First-principles data

Calculations on YAl2GaN4 (space group Pmm2) with r²SCAN yield a conduction-band effective mass of 0.57 m_e.